HSE06+SOC gives n-type carriers in YAl3O6 in C2/c a Seebeck coefficient S at T = 900 K and doping concentration 1e+18 cm⁻³ of -542 μV/K, a Seebeck coefficient S at T = 900 K and doping concentration 1e+19 cm⁻³ of -345 μV/K and a Seebeck coefficient S at T = 900 K and doping concentration 1e+20 cm⁻³ of -162 μV/K.
r2SCAN+SOC gives n-type carriers in K2CuTaSe4 in Fddd a Seebeck coefficient S at T = 900 K and doping concentration 1e+18 cm⁻³ of -758 μV/K, a Seebeck coefficient S at T = 900 K and doping concentration 1e+19 cm⁻³ of -560 μV/K, a Seebeck coefficient S at T = 900 K and doping concentration 1e+20 cm⁻³ of -362 μV/K and a Seebeck coefficient S at T = 900 K and doping concentration 1e+21 cm⁻³ of -163 μV/K.
r2SCAN+SOC gives n-type carriers in WO3 in P4/nmm (remark: The undoped crystal's own electrons and holes change the coefficient by 10 μV/K or more up to 10¹⁸ per cm³ at 900 K, and the second set's often at heavier doping and lower temperature too. Those values hang on the gap, and on giving electrons and holes the same relaxation time. r2SCAN usually makes a gap too narrow. HSE06 gives these bands a gap of 1.70 eV) a Seebeck coefficient S at T = 900 K and doping concentration 1e+18 cm⁻³ of -467 μV/K, a Seebeck coefficient S at T = 900 K and doping concentration 1e+19 cm⁻³ of -403 μV/K, a Seebeck coefficient S at T = 900 K and doping concentration 1e+20 cm⁻³ of -210 μV/K and a Seebeck coefficient S at T = 900 K and doping concentration 1e+21 cm⁻³ of -46 μV/K.
r2SCAN+SOC predicts that holes in the valence band of Cu2HgSiSe2S2 in Fmm2 (remark: The undoped crystal's own electrons and holes change the coefficient by 10 μV/K or more up to 10¹⁸ per cm³ at 600 K and up to 10¹⁹ at 900 K, and the second set's often at heavier doping and lower temperature too. Those values, of which some even have their sign reversed, hang on the gap, and on giving electrons and holes the same relaxation time. r2SCAN usually makes a gap too narrow. HSE06 gives these bands a gap of 1.30 eV) has a Seebeck coefficient S at T = 900 K and doping concentration 1e+18 cm⁻³ of -179 μV/K, a Seebeck coefficient S at T = 900 K and doping concentration 1e+19 cm⁻³ of 265 μV/K, a Seebeck coefficient S at T = 900 K and doping concentration 1e+20 cm⁻³ of 400 μV/K and a Seebeck coefficient S at T = 900 K and doping concentration 1e+21 cm⁻³ of 216 μV/K.